Relaxed structures from a DFT study of randomly placed Ag atoms on Ru sites in Ru (P63/mmc); 12.0 per 100 lattice sites

They can include metastable forms, forms that only their symmetry keeps from distorting, and reference structures, such as a clean host or a free molecule. Many lattices were held, and may come from another functional. Learned potentials proposed many of the starting structures, and made any amorphous part.

A periodic cell (23 Ag and 169 Ru atoms), relaxed in PBEsol with the lattice free:
192
Lattice="5.4191 -9.3627 -8.5878 10.8266 -0.0094 8.5906 -5.4006 -9.3492 8.5846" pbc="T T T"
Ru 5.381 -10.964 -5.362
Ru 4.018 -8.584 -5.364
Ag 6.755 -8.601 -5.4
Ru 6.749 -10.228 -3.264
Ru 9.422 -10.149 -3.284
Ag 8.089 -7.77 -3.26
Ru 2.732 -12.473 -3.235
Ru 5.411 -12.492 -3.249
Ru 4.075 -10.14 -3.22
Ru 2.708 -7.789 -3.224
Ru 5.327 -7.765 -3.246
Ru 4.05 -5.45 -3.202
Ru 6.741 -13.278 -1.159
Ru 5.414 -10.991 -1.154
Ru 2.715 -15.597 -1.094
Ru 1.402 -13.33 -1.145
Ru 4.071 -13.245 -1.106
Ru 8.104 -10.956 -1.141
Ru 2.738 -10.939 -1.136
Ag 10.829 -10.917 -1.052
Ru 4.002 -8.559 -1.12
Ag 6.747 -8.598 -1.105
Ag 12.189 -8.566 -1.053
Ru 1.391 -8.529 -1.084
Ru 2.726 -6.27 -1.088
Ru 5.388 -6.2 -1.085
Ag 1.355 -3.906 -1.076
Ru 4.09 -3.894 -1.094
Ru 9.461 -8.514 -1.04
Ru 8.143 -6.204 -0.968
Ru 0.014 -17.149 1.033
Ru 2.751 -17.137 1.003
Ru 4.075 -14.818 1.043
Ru 2.732 -12.501 1.013
Ru 2.665 -7.737 1.032
Ru 5.429 -7.745 1.001
Ru 6.762 -5.46 0.975
Ru 4.038 -5.441 1.005
Ru 5.391 -3.109 1.011
Ru 1.369 -0.823 0.997
Ru 1.39 -14.842 1.06
Ru 6.737 -14.808 1.065
Ag 0.018 -12.485 1.085
Ru 5.416 -12.531 1.052
Ag 8.143 -12.465 1.086
Ag 10.855 -12.531 1.068
Ru 1.361 -10.088 1.138
Ag 4.076 -10.134 1.051
Ru 6.797 -10.114 1.12
Ru 12.275 -10.124 1.13
Ru 14.934 -10.144 1.111
Ru 9.434 -10.006 1.066
Ru 0.012 -7.801 1.063
Ru 8.14 -7.78 1.145
Ru 13.558 -7.797 1.127
Ru 1.35 -5.487 1.111
Ru 9.479 -5.447 1.115
Ru -0.024 -3.111 1.123
Ru 2.725 -3.108 1.102
Ru 10.802 -7.811 1.155
Ru 4.137 -17.945 3.127
Ru 8.095 -15.584 3.15
Ru 2.71 -15.543 3.098
Ru 4.021 -13.239 3.088
Ru 5.429 -15.623 3.158
Ru -0.006 -15.537 3.205
Ru 6.754 -13.283 3.25
Ru 2.653 -10.991 3.206
Ru 5.518 -10.98 3.152
Ag 10.824 -10.915 3.211
Ru 13.586 -10.943 3.214
Ru -1.333 -8.563 3.228
Ru 1.325 -8.571 3.229
Ag 4.064 -8.557 3.222
Ru 6.832 -8.612 3.234
Ru 12.221 -8.54 3.237
Ru 13.552 -6.256 3.229
Ru 0.016 -6.247 3.22
Ru 2.641 -6.204 3.23
Ag 5.424 -6.227 3.212
Ru 10.818 -6.248 3.23
Ru -1.348 -3.896 3.237
Ru 1.359 -3.908 3.192
Ru 3.991 -3.861 3.207
Ag 6.785 -3.884 3.223
Ru 9.524 -3.896 3.217
Ru 2.725 -1.606 3.211
Ru 5.37 -1.545 3.171
Ru -1.353 -13.273 3.268
Ru 1.394 -13.257 3.272
Ru 9.463 -13.315 3.304
Ru 12.233 -13.328 3.303
Ru -0.008 -10.898 3.262
Ru 8.083 -10.896 3.293
Ru 9.449 -8.524 3.257
Ru 8.196 -6.265 3.261
Ru 5.38 -17.151 5.302
Ru -2.676 -12.468 5.32
Ag 4.079 -10.155 5.337
Ru -0.002 -7.795 5.346
Ru 1.336 -5.47 5.346
Ru 12.173 -5.493 5.316
Ru 4.054 -5.446 5.343
Ru 2.689 -3.131 5.348
Ru 10.825 -3.11 5.311
Ag 6.784 -0.83 5.349
Ag 8.146 -17.18 5.354
Ag 9.51 -14.876 5.386
Ru 12.238 -14.874 5.371
Ru 1.291 -14.753 5.37
Ag 4.055 -14.793 5.35
Ru 6.778 -14.823 5.376
Ru 0.023 -12.47 5.358
Ru 2.626 -12.479 5.397
Ag 5.403 -12.477 5.409
Ru 8.133 -12.451 5.363
Ru 10.842 -12.472 5.376
Ru 12.197 -10.153 5.375
Ru -1.326 -10.128 5.364
Ru 1.333 -10.139 5.369
Ru 6.854 -10.109 5.396
Ru 9.47 -10.118 5.374
Ru -2.702 -7.807 5.36
Ru 2.67 -7.758 5.437
Ru 5.491 -7.779 5.445
Ru 8.135 -7.813 5.398
Ru 10.838 -7.819 5.381
Ru -1.356 -5.471 5.355
Ru 6.806 -5.506 5.427
Ru 9.501 -5.431 5.391
Ru 5.35 -3.171 5.361
Ru 8.192 -3.145 5.417
Ru 2.648 -6.182 7.449
Ru 3.984 -3.912 7.42
Ru 6.841 -3.9 7.441
Ru 9.421 -13.306 7.528
Ru 1.347 -13.234 7.534
Ru -2.659 -10.877 7.483
Ru 0.003 -10.907 7.502
Ru 8.075 -10.928 7.548
Ag 10.828 -10.915 7.531
Ru -4.043 -8.574 7.539
Ru -1.336 -8.589 7.496
Ru 1.331 -8.6 7.453
Ru 4.085 -8.613 7.485
Ru 6.824 -8.626 7.536
Ru 9.477 -8.536 7.543
Ru 8.172 -6.258 7.53
Ru 10.802 -6.291 7.518
Ru 0.022 -6.243 7.503
Ru 9.447 -3.909 7.538
Ru 10.824 -1.547 7.531
Ru 9.568 -17.966 7.564
Ru 10.862 -15.621 7.581
Ru 5.413 -15.549 7.561
Ru 8.136 -15.538 7.622
Ru 4.049 -13.253 7.633
Ru 6.798 -13.272 7.6
Ru 2.713 -10.889 7.571
Ru 5.468 -10.894 7.624
Ag 5.403 -6.215 7.575
Ru 8.237 -1.621 7.59
Ru 2.717 -12.465 9.621
Ru -1.353 -10.144 9.636
Ru -0.023 -7.783 9.617
Ag 2.732 -7.816 9.614
Ru 6.786 -14.824 9.689
Ru 9.48 -14.845 9.686
Ru 5.453 -12.471 9.688
Ru 8.109 -12.478 9.679
Ru 1.338 -10.172 9.67
Ru 4.108 -10.162 9.651
Ru 6.798 -10.14 9.7
Ru 9.467 -10.097 9.729
Ru 5.48 -7.821 9.717
Ru 8.128 -7.796 9.683
Ru 4.059 -5.488 9.738
Ru 6.845 -5.496 9.729
Ru 9.495 -5.465 9.674
Ru 8.177 -3.15 9.688
Ru 2.783 -10.877 11.74
Ru 1.324 -8.566 11.731
Ru 6.779 -13.255 11.82
Ru 5.438 -10.913 11.803
Ru 8.141 -10.915 11.808
Ru 4.114 -8.622 11.81
Ru 6.798 -8.597 11.82
Ru 5.461 -6.256 11.75
Ru 8.13 -6.247 11.819
Ru 4.156 -10.186 13.971
Ru 6.772 -10.143 13.964
Ru 5.503 -7.848 13.956

A periodic cell (23 Ag and 169 Ru atoms), relaxed in PBEsol with the lattice free:
192
Lattice="-8.1073 9.3589 -4.3022 -2.6946 4.6755 12.8835 10.8116 9.362 0.003" pbc="T T T"
Ag -2.698 10.903 -3.286
Ru -1.323 13.275 -3.266
Ru 0.001 15.611 -3.285
Ru 2.696 15.586 -3.251
Ru -6.772 8.565 -3.179
Ru -5.44 10.925 -3.192
Ru -4.055 13.301 -3.244
Ru 1.371 17.899 -3.245
Ru -4.036 5.466 -1.151
Ru -5.385 7.796 -1.19
Ru -2.741 7.783 -1.156
Ru -4.024 10.099 -1.159
Ru -6.779 10.154 -1.166
Ru -1.304 10.192 -1.151
Ru 0.057 12.435 -1.158
Ru -5.403 12.51 -1.155
Ru -2.771 12.456 -1.163
Ru 4.012 14.819 -1.158
Ru 1.361 5.46 -1.117
Ru 0.028 7.797 -1.118
Ru 2.697 7.793 -1.06
Ru 1.341 10.145 -1.084
Ru 4.029 10.136 -1.067
Ru 2.715 12.484 -1.09
Ru 5.417 12.51 -1.058
Ru 8.062 12.494 -1.063
Ag -1.356 14.839 -1.081
Ru 1.377 14.802 -1.103
Ru 2.677 17.122 -1.135
Ru 0.025 17.193 -1.091
Ru -1.333 5.476 -1.023
Ru -1.332 3.91 1.01
Ru -2.71 6.227 1.012
Ru 0.037 6.208 1.018
Ru 5.402 6.27 0.998
Ag -6.761 8.568 1.041
Ag -1.341 8.594 1.036
Ag -5.393 10.918 1.041
Ru -8.175 10.975 1.031
Ru -6.749 13.255 1.004
Ru 1.39 13.252 1.047
Ru -4.083 13.364 0.983
Ru 2.617 15.526 1.018
Ru 1.313 17.912 1.017
Ru 0.03 1.568 1.112
Ru 1.334 3.904 1.064
Ru 2.719 6.251 1.051
Ru -4.036 8.529 1.068
Ru 4.028 8.542 1.061
Ru 6.762 8.495 1.079
Ru 1.413 8.607 1.056
Ag -2.7 10.939 1.066
Ru 0.095 10.927 1.075
Ru 2.649 10.943 1.069
Ag 5.401 10.909 1.087
Ag 8.107 10.905 1.075
Ag -1.34 13.264 1.063
Ru 4.009 13.255 1.06
Ru 6.785 13.318 1.081
Ag 5.372 15.596 1.053
Ru -2.755 15.663 1.122
Ru 0.052 15.66 1.137
Ru -1.361 17.878 1.063
Ru 1.416 5.457 3.146
Ru 0.074 7.869 3.141
Ru 0.012 3.105 3.226
Ag -1.346 5.476 3.204
Ru 4.015 5.49 3.203
Ru -2.731 7.799 3.163
Ru 2.71 7.79 3.22
Ru 5.376 7.839 3.2
Ru 1.366 10.126 3.228
Ru 9.462 10.122 3.222
Ru -8.165 12.522 3.172
Ag -5.375 12.492 3.224
Ru 2.717 12.483 3.234
Ru 8.075 12.453 3.218
Ru 1.33 14.773 3.222
Ru -4.013 14.851 3.224
Ag 2.704 17.126 3.231
Ru -2.704 17.174 3.227
Ru -0.034 17.178 3.245
Ru -4.093 5.452 3.285
Ru -5.331 7.751 3.313
Ag -6.745 10.142 3.252
Ru -3.942 10.087 3.3
Ru 4.05 10.116 3.274
Ru 6.754 10.1 3.291
Ru -1.305 10.182 3.29
Ru -2.668 12.499 3.317
Ru 0.022 12.487 3.277
Ru 5.407 12.506 3.279
Ru -1.336 14.843 3.264
Ru 4.068 14.756 3.263
Ru 1.31 19.512 3.269
Ru 2.709 10.899 5.31
Ru -9.46 13.249 5.319
Ru 1.333 13.251 5.316
Ru 4.068 13.256 5.329
Ru -1.376 3.9 5.399
Ru -2.762 6.162 5.442
Ag 0.029 6.242 5.368
Ru 2.767 6.234 5.379
Ag -4.044 8.581 5.448
Ag -1.338 8.565 5.38
Ru 1.414 8.61 5.361
Ru 4.06 8.573 5.375
Ru -8.116 10.918 5.424
Ru 5.352 10.91 5.376
Ag 8.075 10.921 5.4
Ru -2.669 11 5.391
Ru 0.033 10.953 5.389
Ru -6.762 13.231 5.411
Ru -4.019 13.271 5.427
Ru -1.34 13.273 5.37
Ru 6.741 13.298 5.389
Ru 5.388 15.532 5.378
Ru -5.363 15.568 5.357
Ru -2.686 15.62 5.365
Ru 0.01 15.623 5.353
Ru 2.697 15.57 5.445
Ru -4.002 17.937 5.371
Ru -1.364 17.927 5.391
Ru 1.366 17.959 5.42
Ru 0.001 20.266 5.369
Ru -5.391 10.95 5.462
Ru 4.029 17.93 5.468
Ru -6.723 14.802 7.443
Ru 2.725 7.783 7.461
Ru -6.745 10.15 7.508
Ru 1.335 10.127 7.466
Ru 4.066 10.105 7.539
Ru -4.024 10.185 7.548
Ru -8.092 12.437 7.5
Ru -5.388 12.497 7.518
Ru -2.67 12.505 7.517
Ru -0.027 12.483 7.507
Ag 2.703 12.486 7.518
Ru 5.444 12.464 7.512
Ru -4.024 14.821 7.454
Ru -1.331 14.822 7.496
Ru 1.297 14.832 7.459
Ru 4.09 14.827 7.48
Ru 6.727 14.813 7.539
Ru 0.012 17.144 7.519
Ru -5.364 17.175 7.499
Ru -2.692 17.156 7.515
Ru 2.699 17.152 7.486
Ru -1.339 19.506 7.494
Ru 1.353 19.503 7.519
Ru -0.007 21.787 7.514
Ru -1.348 5.432 7.56
Ru 1.369 5.478 7.575
Ru -2.692 7.749 7.599
Ru -5.428 7.756 7.554
Ru 0.015 7.8 7.584
Ru 6.747 10.127 7.591
Ru -1.351 10.15 7.591
Ru 8.111 12.47 7.588
Ru -2.704 6.195 9.623
Ru 0.005 6.22 9.613
Ru -8.104 10.911 9.639
Ru -5.43 10.953 9.636
Ru -6.771 13.215 9.617
Ru -2.64 15.594 9.636
Ru -1.337 17.934 9.643
Ru 1.349 17.963 9.643
Ag -4.048 8.593 9.686
Ru -1.326 8.563 9.678
Ag 1.38 8.587 9.673
Ru 2.732 10.944 9.714
Ru 5.396 10.93 9.658
Ru -2.674 10.975 9.665
Ru -0.004 10.973 9.66
Ru -4.019 13.223 9.686
Ru -1.333 13.245 9.659
Ru 1.31 13.223 9.728
Ru 4.096 13.208 9.735
Ru 6.765 13.253 9.673
Ru -0.044 15.602 9.659
Ag 2.689 15.582 9.651
Ru 5.42 15.561 9.683
Ru 4.038 17.973 9.656
Ag -1.338 5.443 11.803
Ru 4.069 10.132 11.807
Ru 2.704 12.496 11.802
Ru 5.429 12.471 11.814
Ru 4.075 14.78 11.759
Ru 6.745 14.808 11.769
Ru -2.693 7.807 11.854
Ru 0.021 7.821 11.876
Ru 1.351 10.141 11.851

A periodic cell (23 Ag and 169 Ru atoms), relaxed in PBEsol with the lattice free:
192
Lattice="1.3501 -2.327 12.8904 -12.1654 -7.017 -0.005 6.7572 -11.6955 -4.3084" pbc="T T T"
Ru 4.064 -10.109 -3.369
Ru -5.391 -17.168 -3.332
Ru -4.036 -14.804 -3.3
Ru 2.71 -12.49 -3.252
Ru -2.695 -17.144 -3.238
Ru -1.364 -14.859 -3.231
Ru 1.357 -14.86 -3.242
Ag -0.013 -12.468 -3.212
Ru 5.42 -12.504 -3.229
Ru 4.044 -13.348 -1.174
Ru -5.433 -10.907 -1.171
Ru -3.979 -17.965 -1.1
Ag -5.376 -15.584 -1.075
Ru -2.658 -15.606 -1.089
Ru -0.011 -15.593 -1.112
Ru -6.779 -13.27 -1.076
Ru -4.022 -13.216 -1.11
Ru -2.674 -10.986 -1.089
Ag 2.742 -10.934 -1.067
Ag 5.424 -10.89 -1.087
Ru -6.757 -8.575 -1.063
Ru -4.07 -8.542 -1.136
Ru 4.029 -8.505 -1.06
Ru -2.706 -6.228 -1.092
Ru 1.359 -3.903 -1.065
Ru -1.383 -13.273 -1.044
Ru 1.345 -13.313 -1.042
Ru -8.101 -10.906 -1.04
Ru -0.012 -10.88 -1.008
Ru -1.404 -8.562 -0.964
Ru 1.347 -8.566 -1.015
Ru 2.688 -6.252 -1.025
Ru -0.005 -6.216 -1.008
Ru 1.362 -14.865 1.014
Ru -0.024 -12.459 0.982
Ag -4.065 -10.141 1.043
Ru -0.017 -7.778 1.029
Ru 2.726 -7.791 1.044
Ru -4.098 -5.461 1.005
Ru -1.352 -5.47 1.021
Ru 0.009 -3.115 1.047
Ru -2.707 -17.133 1.064
Ru -6.788 -14.836 1.13
Ru -4.02 -14.841 1.124
Ru -1.361 -14.788 1.069
Ru -8.151 -12.467 1.059
Ag -5.42 -12.475 1.086
Ru -2.649 -12.506 1.088
Ru 2.7 -12.511 1.054
Ag 5.402 -12.481 1.057
Ru 1.314 -10.172 1.088
Ru -9.445 -10.128 1.066
Ru -6.825 -10.09 1.083
Ru -1.328 -10.142 1.069
Ru -10.794 -7.787 1.061
Ru -8.112 -7.809 1.055
Ru -5.45 -7.761 1.076
Ru -2.711 -7.768 1.05
Ru -6.761 -5.479 1.056
Ru 1.358 -5.46 1.076
Ru -2.716 -3.177 1.084
Ru -5.366 -17.116 1.163
Ru 4.041 -10.03 1.172
Ru -1.329 -17.937 3.135
Ru -0.04 -15.653 3.129
Ru 1.362 -3.896 3.141
Ru 0.048 -1.585 3.103
Ru -4.049 -17.939 3.156
Ru -5.405 -15.554 3.226
Ru -2.707 -15.574 3.165
Ru 2.686 -15.642 3.178
Ru -1.384 -13.232 3.226
Ag 1.322 -13.244 3.19
Ru -8.118 -10.931 3.206
Ru -0.062 -10.903 3.208
Ru 2.741 -10.914 3.216
Ru -9.469 -8.565 3.229
Ru -6.776 -8.58 3.225
Ru -4.116 -8.607 3.206
Ru -1.37 -8.624 3.169
Ag 1.363 -8.559 3.207
Ru 4.084 -8.541 3.24
Ru -8.121 -6.242 3.21
Ru -5.467 -6.244 3.24
Ag -2.723 -6.227 3.205
Ru 0.022 -6.197 3.236
Ru 2.71 -6.189 3.203
Ru -4.09 -3.887 3.188
Ru -1.335 -3.878 3.17
Ru -6.773 -13.255 3.288
Ru -4.023 -13.246 3.264
Ru 4.044 -13.21 3.268
Ru 6.805 -13.16 3.312
Ru -5.432 -10.87 3.313
Ru -2.706 -10.921 3.266
Ru 5.411 -10.896 3.255
Ag -2.698 -17.157 5.344
Ru 0.016 -17.196 5.35
Ru -5.426 -17.131 5.343
Ru -6.763 -14.814 5.342
Ru -1.381 -14.802 5.291
Ag 1.318 -14.807 5.329
Ru -8.146 -12.454 5.306
Ru -5.381 -12.46 5.308
Ru -2.711 -12.461 5.345
Ru 1.308 -10.133 5.349
Ru 4.081 -10.127 5.311
Ru -6.771 -5.466 5.34
Ru -2.796 -3.173 5.279
Ru -4.062 -19.507 5.371
Ru -4.054 -14.753 5.385
Ru 4.046 -14.768 5.352
Ru 5.415 -12.459 5.382
Ru -0.05 -12.387 5.365
Ru 2.772 -12.426 5.359
Ru -4.083 -10.151 5.37
Ru -1.338 -10.152 5.357
Ru -9.42 -10.124 5.367
Ru -6.783 -10.132 5.384
Ru -10.75 -7.755 5.354
Ru -8.109 -7.81 5.361
Ru -5.456 -7.8 5.353
Ag -2.715 -7.808 5.368
Ru 0.021 -7.783 5.366
Ru 2.711 -7.755 5.436
Ru -1.335 -5.461 5.381
Ru 1.39 -5.476 5.365
Ru -4.116 -5.414 5.399
Ag 0.027 -3.101 5.364
Ru -5.367 -15.625 7.442
Ru 1.428 -13.244 7.43
Ru -0.059 -10.84 7.429
Ru 0.056 -6.271 7.438
Ru -1.323 -17.934 7.548
Ru 0.028 -15.654 7.509
Ru -2.72 -15.601 7.538
Ru 2.663 -15.598 7.506
Ag -1.35 -13.262 7.52
Ag -6.759 -13.22 7.506
Ru -4.059 -13.226 7.531
Ru 4.065 -13.241 7.492
Ru 6.797 -13.22 7.506
Ru -8.138 -10.856 7.513
Ru -5.394 -10.871 7.529
Ag 2.707 -10.877 7.52
Ru 5.451 -10.876 7.493
Ru -2.726 -10.848 7.492
Ru -9.458 -8.575 7.513
Ru -6.764 -8.574 7.508
Ru 4.047 -8.574 7.476
Ru 1.303 -8.524 7.455
Ru -5.424 -6.235 7.517
Ru -2.783 -6.248 7.495
Ru 2.677 -6.215 7.531
Ag -1.345 -3.868 7.51
Ru -4.082 -17.905 7.556
Ru -4.085 -8.592 7.561
Ru -1.334 -8.546 7.596
Ru 1.428 -3.894 7.572
Ru -5.415 -17.194 9.631
Ru -1.416 -14.867 9.695
Ag -6.755 -14.8 9.654
Ru -4.009 -14.812 9.666
Ru -2.745 -12.454 9.72
Ru 2.792 -12.479 9.669
Ru -8.168 -12.424 9.723
Ru -5.38 -12.413 9.709
Ag 0.01 -12.437 9.653
Ru 4.087 -10.163 9.729
Ru -9.434 -10.129 9.678
Ru -6.768 -10.122 9.672
Ru -4.073 -10.123 9.677
Ru -1.428 -10.08 9.662
Ag 1.334 -10.108 9.696
Ru -8.078 -7.811 9.672
Ru -5.415 -7.797 9.677
Ru -2.741 -7.819 9.653
Ru 0.023 -7.784 9.667
Ru 2.684 -7.743 9.655
Ru -4.09 -5.49 9.658
Ag -1.348 -5.484 9.654
Ru 1.39 -5.454 9.678
Ru 0.044 -3.043 9.666
Ru -8.119 -10.889 11.828
Ru -9.442 -8.569 11.802
Ru -6.761 -8.58 11.81
Ru -4.057 -8.572 11.815
Ru -2.751 -6.288 11.846
Ru -5.422 -6.221 11.806
Ag -1.335 -3.903 11.8
Ru 1.409 -3.892 11.811
Ru 0.042 -6.265 11.865
